At the B3PW91 level, BaVPO6 in P312 shows a calculated band gap of 3.2 eV.
At the SCAN level, MgZnGa in I4mm (remark: doubtful: it includes the strain energy of another functional's geometry) shows a formation energy from the elements of -0.1 eV atom⁻¹.
At the PET-OMat-S (machine-learned potential) level, cubic BaFeO3 in Pm-3m (at 6 GPa) (remark: without LO-TO splitting) shows a highest optical phonon frequency at Γ of 461 1/cm.
At the PET-OMAD-S (machine-learned potential) level, orthorhombic CdPb4S5 in Immm shows a frequency of the lowest Γ-point optical mode (negative values denote imaginary frequencies) of -36.72 1/cm.
At the PET-OMat-S (machine-learned potential) level, trigonal Ti4W5 in P-3m1 shows a bulk modulus B of 178 GPa.
According to PET-MAD-S 1.6 (machine-learned potential), KInSi in P-6m2 has a modulus of rigidity (Hill average) of 22.62 GPa, a VRH Young's modulus of 55.39 GPa, a stiffness matrix element C11 of 95.83 GPa, a stiffness matrix element C12 of 32.02 GPa, a stiffness matrix element C13 of 2.24 GPa and a stiffness matrix element C33 of 56.91 GPa.
According to PET-OMat-S (machine-learned potential), orthorhombic ordered Mg0.5Zn0.5O in Pmmn (+1.5% (100) biaxial strain) has a volume of 10 A^3/atom.
At the HSE06+D3 level, rhombohedral F in R-3m shows a calculated band gap of 6.1 eV.
At the LDA level, Sr2InSi in Amm2 shows a volume of 30 A^3/atom.
According to MS1, Ta3NbAsSb3 in Cm has a calculated band gap of 0.0 eV.
In the lab, unstrained MgGeP2 (sphalerite, F-43m) shows a band gap of 2.0 eV. According to HISS+SOC, tetragonal MgGeP2 in I-42d (-2% (100) biaxial strain) has a calculated band gap of 2.2 eV.
At the BEEF-vdW level, MgCd2HgTe4 in Pm (at 2 GPa) shows a volume of 35 A^3/atom.